Computed values

Al2NP (R-3m) was studied in GGA-PBEsol, where its near-Fermi-level density of states (DOS, window half-width ≈ 0.4 eV) equals 0.198 states/eV per atom.

TaWSe4 (P-6m2) was studied in r2SCAN+rVV10, where its near-Fermi-level density of states (DOS, window half-width ≈ 0.4 eV) equals 0.344 states/eV per atom.

A neutral As-on-Ni antisite in RhNiAs (P4/nmm) (24-atom cell) was studied in r²SCAN, where its near-Fermi-level density of states (DOS, window half-width ≈ 0.4 eV) equals 0.364 states/eV per atom.

Within revPBE, the Al$_{Si}$ defect in Co$_{3}$NiSi$_{8}$ (cobalt nickel silicide) (Pm-3m) (1 in every 16 substituted) is found to have a near-Fermi-level density of states (DOS, window half-width ≈ 0.4 eV) of 0.310 states/eV per atom.